First-principles data

- magnesium selenide, (11$\bar{2}$0) slab, about 8 Å thick, with Te for the outermost Se: PW91 ionisation energy 6.1 eV
- Sr$_2$CuO$_4$ (001) surface (space group No. 139), 12.2 Å film: r2SCAN meta-GGA (remark: doubtful) work function 3.8 eV
- ordered CdS$_{0.5}$Se$_{0.5}$ (space group No. 156): r²SCAN+D4 (remark: doubtful: it includes the strain energy of another functional's geometry) ΔE$_f$ -0.8 eV atom⁻¹
- YNaOS (11$\bar{2}$0) surface (space group No. 156), 4.2 Å film: HSE06@PBE EA 1.9 eV
- HfTiS$_2$Se$_2$ (space group No. 8), atomically thin sheet, 2 layers: r²SCAN+rVV10 EA 5.5 eV
- C40 CrSi2 (space group P6222), (0001) surface, 6.3 Å film: DFT (PBEsol) (remark: doubtful) surface energy γ 2.2 J/m2
- Au3AgIn (space group P3m1): PET-OMat-S (machine-learned potential) volume per atom 21 Å3/atom
- Be$_2$YNbSiGe (space group No. 156): DFT (PBE) electronic density of states near the Fermi level (within about 0.4 eV) 0.246 states/eV per atom
- Hf3Zr2C5 (space group Immm), (010) surface, 9.3 Å film: DFT (PBEsol) surface energy γ 1.9 J/m2
- NiAuSn2 (space group P-3m1): DFT (PBE) ΔE$_f$ -0.2 eV atom⁻¹
- RbSn2AsBr2 (space group P-6m2), Sn_i^{×}, 24-atom cell, from the pure elements: PW91 (remark: doubtful: it includes the strain energy of another functional's geometry) defect formation energy 1.2 eV
- Hf4ZrSe10 (space group C2/m): PBE+D3(BJ) ΔE$_f$ -1.3 eV atom⁻¹
- Y$_2$Al$_3$InN$_6$ (space group No. 12): r2SCAN meta-GGA average distance between Al and its 6 nearest neighbours 2.128 Å
- ordered Hf$_{0.5}$Zr$_{0.5}$N (11$\bar{2}$0) surface (space group No. 187), 9.5 Å film: DFT (PBEsol) electronic density of states near the Fermi level (within about 0.2 eV) 0.504 states/eV per atom
- scrutinyite-type tin dioxide (100) surface, 4.8 Å film: DFT (PBE) average nearest-neighbor distance ⟨d$_{NN}$⟩ 2.004 Å, film thickness (nucleus to nucleus) 4.616 Å, minimum nearest-neighbour distance 1.983 Å
- VPtNi (001) surface (space group No. 15), 6.4 Å film: DFT (PBEsol) electronic density of states near the Fermi level (within about 0.2 eV) 0.932 states/eV per atom